DFT results

Al2CS (I-42d), (110) surface, 10.6 Å film by rMS-RPBEl -> ionization potential 5.05 eV
(10-10)-oriented hexagonal NaICl2 surface (P6_3/mmc), t_film = 3.8 Å by HSE -> ionization potential 6.69 eV